Calculated properties

[SCAN] Ga5InP3As3 in #8: energy relative to the composition-weighted average of In2PAs and Ga2PAs in their Cm forms = 15.12 meV atom⁻¹
[PBE] WIn2O6 in #136, (001) facet, 4.8 Å film: average nearest-neighbor distance = 1.980 Å, slab thickness d between the centres of the outermost atoms = 2.930 Å, shortest interatomic distance = 1.933 Å
[r2SCAN] Al8Pd4Th in #12, neutral Th antisite on the Pd site, 26-atom cell: mean radial displacement of the defect's first coordination shell (positive outward) = 0.241 Å, maximum host-atom displacement Δr_max = 1.009 Å
[WC] Sn2Ni2TiHf in #31, (110) facet, 3.8 Å film (remark: doubtful: it includes the strain energy of another functional's geometry): surface energy σ = 2.05 J/m2